Calculated properties

We ran PBEsol+DMFT on monoclinic VReSe4 [Cm] (at 2 GPa) and found that its long-time d-shell moment in the paramagnet (maximum over sites) is 0.109 μB, its maximum instantaneous local moment of a d shell is 1.779 μB and its mass enhancement m*/m is 1.093. When monoclinic Ru7Ga3 [C2/m] is calculated with DFT-PBEsol, the Debye temperature (elastic) is 373.4 K.